DFT results

Task: estimate the r2SCAN + T-matrix result for Ga on C's site in 4H-SiC in P63mc (4H polytype, hexagonal (h) C site, charge -1) (remark: not checked against measurements; the defect's scattering is probably a little low; a charged defect's resonance can depend on the cell's size).
Answer: lowest resonant phonon-scattering frequency (sharp or broad, from the scattering phase shifts) 5.2 THz